DFT results

When Na substituting for Ta in Ta2O5 in Cmmm (1 in 8) is calculated with HSE, the calculated widest gap near the Fermi level is 1.136 eV and the largest spin moment on one atom is 0.769 μB. In experiments on undoped Ta2O5 (phase not stated), the band gap is 4.2 eV (300 K).
We ran HSE on As_Te (next to 3 Ba, 2 Ca and 1 Sr) in CaSrBa₂Te₄ in P2/m (4.17% As-doped) and found that its lattice constant a is 8.328 Å, its lattice constant b is 4.802 Å, its lattice constant c is 8.275 Å, its mean distance from the doped site to its 6 nearest neighbours is 3.334 Å and its change in volume per atom is -0.473 %.
We ran SCAN+rVV10 on ZnMgO₂ in I4̄2d (ε_biaxial = +0.75%, strain plane (001)) and found that its calculated widest gap near the Fermi level is 2.410 eV and its calculated gap between filled and empty levels is 2.410 eV. Measurements on Mg0.5Zn0.5O (alloy) find a band gap of 4.5 eV (film).
We ran r2SCAN+rVV10 on Laᵢ× in MoLa₂O₆ in P2₁/c (36-site supercell, all Δμ = 0 relative to the elemental phases) (remark: doubtful: it includes the strain energy of another functional's geometry) and found that its defect formation energy is -3.94 eV.
We ran HSE on Al₅NiFe₄(110) in P4/mmm (t_film = 4.0 Å) (remark: doubtful) and found that its density of states within about 0.2 eV of the Fermi level is 0.301 states/eV per atom and its spin polarisation near the Fermi level is -15.62 %.
When Mn_Si in Si₂N₂O in Cmc2₁ (1 out of 16) is calculated with r²SCAN, the net spin moment of the cell is 3 μB and the largest spin moment on one atom is 2.459 μB.
When Co₂Cu₂In₃Sb₃(112̄0) in P3m1 (t_film = 6.2 Å) is calculated with GGA-PBEsol, the density of states within about 0.2 eV of the Fermi level is 0.494 states/eV per atom.
When ZnLiNaO₂(100) in C2/m (t_film = 10.5 Å) is calculated with HSE, the calculated smallest direct gap is 3.393 eV.